Simulation summary

Calculations on Ta substituting for Ru at the Σ3 (111)[1-10] symmetric tilt grain boundary in CsCl-type RuAl (most stable site, one solute atom per 0.62 nm²) with r2SCAN yield a shortest Ta–Ru interatomic distance involving the solute of 2.39 angstrom, a shortest Ta–Al interatomic distance involving the solute of 2.65 angstrom, a Bader charge of the Ta solute of 0.78 e, a Hirshfeld magnetic moment of the Ta solute of 0.00 Bohr magnetons and a Voronoi cell volume of the Ta solute of 14.5 Å3.